DFT results

Task: estimate the r2SCAN meta-GGA result for an I substitutional on Se in monoclinic ordered Hg₀.₅Zn₀.₅S₀.₇₅Se₀.₂₅ (Cm) (1 in 4).
Answer: lattice constant a 15.17 Å, b 4.050 Å, cell length c 7.094 Å, average nearest-neighbor distance at the 4-coordinate dopant site 2.894 Å and relative change in volume per atom 3.190 %

Q: What does r²SCAN+rVV10+SOC give for a K substitutional on La in monoclinic Al₂CFe₂La₂ (C2/m) (1 in 8)?
A: The ΔE_sub is 3.1 eV.